Crystal	Space group	Case	Method	Result
Cs2HgBiF6	Fm-3m, No. 225	at p = 2 GPa	DFT (PBE)	total DOS at the Fermi energy 0.339 states/eV per atom
Pd3Cd3Sb2	Pm, No. 6	under biaxial strain of +3% in the (010) plane, other dimensions fixed	DFT-LDA	total DOS at the Fermi energy 0.426 states/eV per atom; energy relative to the unstrained structure 22.11 meV/atom; mean in-plane normal stress in the tension-positive convention 5.735 GPa
Ti2S3O	Amm2	-1.6% uniaxial strain along [010]	DFT-LDA	total DOS at the Fermi energy 0.072 states/eV per atom; uniaxial normal stress (compression negative) -3.654 GPa
Pb2TiVS6	Pmm2, No. 25	-	DFT (PBEsol)	total DOS at the Fermi energy 0.272 states/eV per atom; near-EF spin polarization 82.74 %; maximum site-projected spin moment 0.931 Bohr magnetons